HSE06 gives Sc₃Al₂AgSe₈ (space group R3m) an energy of formation of -1.4 eV per atom.